{"formula": "a-Si-La-O (cation ratio Si:La = 76:24)", "xc": "r2SCAN with HSE06's shift", "remark": "a learned potential made the glass", "n (λ = 633 nm)": 1.632}
{"formula": "amorphous indium gallium zirconium oxide (In₀.₅₃Ga₀.₃₇Zr₀.₁O₁.₅₅)", "xc": "r2SCAN with HSE06's shift", "remark": "a learned potential made the glass", "n (λ = 633 nm)": 2.035}
{"formula": "a-IGTO (In:Sn:Ga = 56:38:6)", "xc": "r2SCAN with HSE06's shift", "remark": "a learned potential made the glass", "n (λ = 633 nm)": 2.106}
{"formula": "amorphous indium magnesium oxide (In₀.₇₄Mg₀.₂₆O₁.₃₇)", "xc": "r2SCAN with HSE06's shift", "remark": "a learned potential made the glass", "n (λ = 633 nm)": 2.058}
{"formula": "a-Si-B-Al-Ti-O (cation ratio Si:B:Al:Ti = 78:10:7:5)", "xc": "r2SCAN with HSE06's shift", "remark": "a learned potential made the glass", "n (λ = 633 nm)": 1.518}
{"formula": "a-ZTO (Zn:Sn = 60:40)", "xc": "r2SCAN with HSE06's shift", "remark": "a learned potential made the glass", "n (λ = 633 nm)": 2.099}
{"formula": "a-SiC₀.₆₁₃ (2.631 g/cc)", "xc": "r2SCAN with HSE06's shift", "remark": "a learned potential made the glass; this method failed a lab check: refractive index", "n (λ = 633 nm)": 3.464}
{"formula": "a-Si₀.₇₁₆C₀.₁₃₅N₀.₁₄₉:H (26 at.% H, 2.254 g/cc)", "xc": "r2SCAN with HSE06's shift", "remark": "a learned potential made the glass; this method failed a lab check: refractive index", "n (λ = 633 nm)": 3.056}
{"formula": "amorphous zinc silicon indium oxide (Zn₀.₇₅Si₀.₁₅In₀.₁O₁.₂)", "xc": "r2SCAN with HSE06's shift", "remark": "a learned potential made the glass", "n (λ = 633 nm)": 1.934}
{"formula": "amorphous zinc hafnium oxide (Zn₀.₇₂Hf₀.₂₈O₁.₂₈)", "xc": "r2SCAN with HSE06's shift", "remark": "a learned potential made the glass", "n (λ = 633 nm)": 2.024}
{"formula": "amorphous zinc magnesium indium oxide (Zn₀.₄₁Mg₀.₃In₀.₂₉O₁.₁₄₅)", "xc": "r2SCAN with HSE06's shift", "remark": "a learned potential made the glass", "n (λ = 633 nm)": 2.002}
{"formula": "amorphous Si73C27 at 2.150 g/cm³", "xc": "r2SCAN with HSE06's shift", "remark": "a learned potential made the glass; this method failed a lab check: refractive index", "n (λ = 633 nm)": 3.575}
{"formula": "a-IGZO (In:Ga:Zn = 37:32:31)", "xc": "r2SCAN with HSE06's shift", "remark": "a learned potential made the glass", "n (λ = 633 nm)": 2.050}
{"formula": "amorphous Zn61In29Si10 oxide", "xc": "r2SCAN with HSE06's shift", "remark": "a learned potential made the glass", "n (λ = 633 nm)": 2.017}
{"formula": "amorphous indium germanium zirconium oxide (In₀.₆₁Ge₀.₂₅Zr₀.₁₄O₁.₆₉₅)", "xc": "r2SCAN with HSE06's shift", "remark": "a learned potential made the glass", "n (λ = 633 nm)": 2.029}
{"formula": "amorphous Si75H25 at 1.947 g/cm³", "xc": "r2SCAN with HSE06's shift", "remark": "a learned potential made the glass; this method failed a lab check: refractive index", "n (λ = 633 nm)": 3.499}
{"formula": "amorphous aluminum tin indium oxide (Al₀.₄Sn₀.₄In₀.₂O₁.₇)", "xc": "r2SCAN with HSE06's shift", "remark": "a learned potential made the glass", "n (λ = 633 nm)": 1.930}
{"formula": "amorphous Zn64Sn31In5 oxide", "xc": "r2SCAN with HSE06's shift", "remark": "a learned potential made the glass", "n (λ = 633 nm)": 2.087}
{"formula": "a-In-Ge-O (cation ratio In:Ge = 91:9)", "xc": "r2SCAN with HSE06's shift", "remark": "a learned potential made the glass", "n (λ = 633 nm)": 2.124}
{"formula": "amorphous Zn65In25Al10 oxide", "xc": "r2SCAN with HSE06's shift", "remark": "a learned potential made the glass", "n (λ = 633 nm)": 2.056}
{"formula": "amorphous Si79N11H10 at 2.283 g/cm³", "xc": "r2SCAN with HSE06's shift", "remark": "a learned potential made the glass; this method failed a lab check: refractive index", "n (λ = 633 nm)": 3.702}
{"formula": "a-Si₇N₃ (2.555 g/cc)", "xc": "r2SCAN with HSE06's shift", "remark": "a learned potential made the glass; this method failed a lab check: refractive index", "n (λ = 633 nm)": 3.445}
{"formula": "a-Si-P-La-O (cation ratio Si:P:La = 86:8:6)", "xc": "r2SCAN with HSE06's shift", "remark": "a learned potential made the glass", "n (λ = 633 nm)": 1.516}
{"formula": "a-B₀.₇₀₈N₀.₂₉₂:H (28 at.% H, 2.017 g/cc)", "xc": "r2SCAN with HSE06's shift", "remark": "a learned potential made the glass; this method failed a lab check: refractive index", "n (λ = 633 nm)": 2.406}
{"formula": "a-Sn-Zn-Ga-O (cation ratio Sn:Zn:Ga = 78:15:7)", "xc": "r2SCAN with HSE06's shift", "remark": "a learned potential made the glass", "n (λ = 633 nm)": 2.069}
{"formula": "a-SiC₁.₃₈₁ (2.795 g/cc)", "xc": "r2SCAN with HSE06's shift", "remark": "a learned potential made the glass; this method failed a lab check: refractive index", "n (λ = 633 nm)": 2.944}
{"formula": "amorphous indium aluminum zinc oxide (In₀.₆₆Al₀.₂₂Zn₀.₁₂O₁.₄₄)", "xc": "r2SCAN with HSE06's shift", "remark": "a learned potential made the glass", "n (λ = 633 nm)": 2.023}
{"formula": "amorphous indium tin aluminum oxide (In₀.₆₇Sn₀.₁₈Al₀.₁₅O₁.₅₉)", "xc": "r2SCAN with HSE06's shift", "remark": "a learned potential made the glass", "n (λ = 633 nm)": 2.048}
{"formula": "amorphous zinc hafnium indium silicon oxide (Zn₀.₃₈Hf₀.₂₄In₀.₂₃Si₀.₁₅O₁.₅₀₅)", "xc": "r2SCAN with HSE06's shift", "remark": "a learned potential made the glass", "n (λ = 633 nm)": 1.958}
{"formula": "amorphous In53Si24Sn23 oxide", "xc": "r2SCAN with HSE06's shift", "remark": "a learned potential made the glass", "n (λ = 633 nm)": 1.932}
{"formula": "amorphous zinc indium silicon oxide (Zn₀.₅₄In₀.₃₄Si₀.₁₂O₁.₂₉)", "xc": "r2SCAN with HSE06's shift", "remark": "a learned potential made the glass", "n (λ = 633 nm)": 1.986}
{"formula": "amorphous In56Ga44 oxide", "xc": "r2SCAN with HSE06's shift", "remark": "a learned potential made the glass", "n (λ = 633 nm)": 2.048}